## Li$_2$ThTe$_3$ (C2/m)
r2SCANh results
V/N: 29.9 Å3/atom

## Li$_4$Sn$_5$O$_{12}$ (C2/c)
r2SCAN+U results
ΔH$_f$: -2.03 eV/atom

## SiTeS (P2$_1$/c)
PBEsol results
ΔH$_f$: -0.31 eV/atom

## KPtPb4 (Immm)
G₀W₀@r2SCAN results
G0W0 electron lifetime at 2 eV: 5.79 fs
G0W0 electron inelastic mean free path at 2 eV: 3.2 nm
G0W0 electron inelastic mean free path at 5 eV: 0.8 nm
G0W0 hole lifetime at 2 eV: 4.9 fs
inelastic scattering length of holes at 2 eV in the G0W0 approximation: 1.4 nm

## Cs$_2$KMoCl$_6$ (Fm$\bar{3}$m)
HSE06 results
calculated band gap: 3.65 eV

## AlHf4N3 (P63/mmc)
r²SCAN results
electrical resistivity due to phonon scattering at 300 K in the direction of highest conductivity, calculated with r²SCAN: 43.20 μΩ-cm

## Fe$_5$Co (P4/mmm)
r²SCAN results
shear modulus of elasticity: 82 GPa
E-modulus: 215 GPa

## Y$_2$ScTe$_4$ (C2/m)
r2SCAN, with independent particles results
thin-film extinction coefficient (k) at λ = 193 nm: 1.90
n (film, λ = 193 nm): 1.79
thickness giving an optical density (OD) of 3 at a wavelength of 193 nm: 56 nm

## Heusler Rh$_2$CuSn (Fm$\bar{3}$m)
r²SCAN results
electrical resistivity due to phonon scattering at 300 K in the direction of highest conductivity, calculated with r²SCAN: 4.76 μΩ-cm
ρ$_{max}$/ρ$_{min}$ over crystal directions in r2SCAN: 1.00
r2SCAN electron-phonon resistivity at 77 K in the Ziman approximation: 0.81 μΩ-cm
phonon-limited (1/ρ)(dρ/dT) at T = 300 K from r2SCAN: 0.356 % per K
r2SCAN Drude scattering time τ at 300 K: 39.7 fs
plasma energy ħω_p (r2SCAN): 5.09 eV

## Na2HgI4 (I-42m)
r2SCAN+rVV10 results
V/N: 40.1 Å3/atom

## GeSeS (I2$_1$2$_1$2$_1$)
HSE06 results
magnetic moment per atom: 0.00 μB per atom

## LiVAs (P4/nmm)
r²SCAN results
ΔH$_f$: -0.69 eV/atom